WAg3O3F3 in R3, no. 146 was studied in DFT (r2SCAN), where its formation energy equals -1.65 eV atom⁻¹.

ThSc3Rb3Te8 in R-3m, no. 166 was studied in r2SCAN+rVV10, where its formation energy equals -1.46 eV atom⁻¹.

wurtzite copper monoiodide was studied in r2SCAN+rVV10, where its formation energy equals -0.17 eV atom⁻¹. In the lab, CuI (F-43m) shows a formation enthalpy of -67.8 kJ/mol (298.15 K).

diantimony triselenide in P21/m, no. 11 was studied in r2SCAN+rVV10, where its formation energy equals -0.25 eV atom⁻¹. Measurements on Sb2Se3 (Pnma) find a formation enthalpy of -127.7 kJ/mol, or -0.2647 eV/atom (298 K).

Within DFT (r2SCAN), B31 manganese monophosphide is found to have a formation energy of -0.56 eV atom⁻¹. As measured, it has a formation enthalpy of -23 kcal/mol (298 K).

rubidium diuranate in P21/c, no. 14 was studied in DFT (r2SCAN), where its formation energy equals -3.05 eV atom⁻¹. Measurements on Rb2U2O7 (phase not stated) find a formation enthalpy of -3232 kJ/mol (298.15 K, solution calorimetry).

Within r2SCAN+rVV10, LaSr3P3 in P213, no. 198 is found to have a formation energy of -1.46 eV atom⁻¹.

Within DFT (r2SCAN), Mo3InSe3 in P63/m, no. 176 is found to have a formation energy of -0.52 eV atom⁻¹.